walstromite (BaCa2Si3O9)
functional: r2SCAN meta-GGA
energy above hull: 0.0 meV/atom
cohesive energy: 6.33 eV/atom
density: 3.71 g/cm³
lab value: density = 3.67 g/cm³ (walstromite, given as specific gravity)

Ba2Ta6O15(TeO3)2 (C2/m)
functional: r2SCAN meta-GGA
mean longitudinal polar phonon: 71 meV

hexagonal Rb2ThF6 (P-62m), n-type conduction
functional: HSE06 with spin–orbit coupling
highest power factor over relaxation time (300 K): 3.4 ×10¹⁰ W/(m K² s)
highest power factor over relaxation time (600 K): 7.8 ×10¹⁰ W/(m K² s)
highest power factor over relaxation time (900 K): 10 ×10¹⁰ W/(m K² s)

rhombohedral Hf2ZrN2 (R-3m)
functional: r2SCAN meta-GGA
plasma energy: 3.5 eV
root mean square Fermi speed: 0.50 ×10⁶ m/s
states of both spins at Fermi level: 0.26 per eV per atom
electron phonon coupling lambda: 0.34
transport electron phonon coupling: 0.39
phonon energy below which half of the transport coupling lies: 21 meV